Simulation summary

## samarium cobaltate perovskite, (112) surface, no spin
r2SCAN results
remark: 4f levels left out
ionization energy: 5.51 eV

## ThRhGe (thorium rhodium germanide) (Cmcm)
r2SCAN results
E_f: -0.98 eV/atom

## Zr-Ir-Sn compound ZrIrSn (P-62m)
r2SCAN results
ρ: 11.54 g cm⁻³
energy relative to competing phases: 18 meV atom⁻¹
cohesive energy of the solid: 6.14 eV/atom
electronic DOS g(EF): 0.14 per eV per atom

## H–Si(O)–NH–Si(O)–F dimers at +2% strain
VASP (PBE, initial state) results
N 1s chemical shift: -0.33 eV